Calculations on the (11 1̄ 1)-oriented surface of Cu in Fm3̄m, No. 225 (vicinal to (100), no surface reconstruction) with r²SCAN+rVV10 on rescaled PBEsol geometries (remark: not checked against measurements) yield an E_vac − EF of 4.57 eV.
With RPBE on rescaled PBEsol geometries, we obtain for the (40-41) surface of Ru in P63/mmc (unreconstructed, terrace ending in a close pair of planes, vicinal to (10-10), lowest-energy edge termination in PBEsol, whose least coordinated atom is Ru with 8 neighbours) (remark: not checked against measurements) an E_vac − EF of 4.62 eV. In the lab, Ru (hexagonal close packed, P63/mmc) shows a work function of 4.71 eV.